First-principles data

We ran WC on ZnCdSe4 (P21/c) (remark: doubtful: it includes the strain energy of another functional's geometry) and found that its energy of formation is -0.33 eV/atom.
We ran PBEsol+D3 on Ba2In3GaO8 (R-3m, No. 166) (remark: doubtful: it includes the strain energy of another functional's geometry) and found that its energy of formation is -2.15 eV/atom.
When TaWN (P31m, No. 157) is calculated with MS-PBEl (remark: doubtful: it includes the strain energy of another functional's geometry), the energy of formation is -0.35 eV/atom.
When Ta2TiNb3Pt2 (C2, No. 5) is calculated with MS2, the energy of formation is -0.49 eV/atom.
We ran r²SCAN on Zn3HgS4 (P63mc, No. 186) and found that its energy of formation is -0.77 eV/atom.
When MgAu4CuAl2 (R-3m, No. 166) is calculated with r2SCAN+D3(BJ)-ATM, the energy of formation is -0.36 eV/atom.
We ran revTPSS on Sn3GeTe4 (Amm2) (remark: doubtful: it includes the strain energy of another functional's geometry) and found that its energy of formation is -0.19 eV/atom.
When TaNb2Mo7W (Cm, No. 8) is calculated with r²SCAN, the energy of formation is -0.10 eV/atom.